Simulation summary

With r²SCAN, we obtain for Sc7Si3 in Pnma an average volume per atom of 21.1 Å3/atom. Calculations on hexagonal ordered Ta0.5Nb0.5C in P63/mmc with r²SCAN yield an average volume per atom of 11.2 Å3/atom. With r²SCAN+rVV10, we obtain for orthorhombic Ba1 O6 Ti1 Y2 in Pnma an average volume per atom of 15.1 Å3/atom. With r²SCAN, we obtain for tetragonal B3 Co1 Fe3 in I41/amd an average volume per atom of 8.6 Å3/atom. Calculations on monoclinic B1 Ga1 O5 Si1 in C2/c with r²SCAN yield an average volume per atom of 11.6 Å3/atom. Calculations on rhombohedral Al3 Pt2 V1 in R-3m with r²SCAN yield an average volume per atom of 15.3 Å3/atom. Calculations on NiPtS2 in Pm with r²SCAN+rVV10 yield an average volume per atom of 16.3 Å3/atom. With r²SCAN, we obtain for rhombohedral Al1 In2 O4 in R-3m an average volume per atom of 12.1 Å3/atom. With r²SCAN, we obtain for tetragonal La1 Mo1 N3 in P4mm an average volume per atom of 13.7 Å3/atom. With r²SCAN, we obtain for monoclinic Nb1 Ni2 Ti1 in Pm an average volume per atom of 13.6 Å3/atom. Calculations on Sc7HfO4N4 in P4/mmm with r²SCAN yield an average volume per atom of 11.2 Å3/atom. With r²SCAN+rVV10, we obtain for monoclinic Au1 Cu1 Fe2 P2 in P21/m an average volume per atom of 12.9 Å3/atom.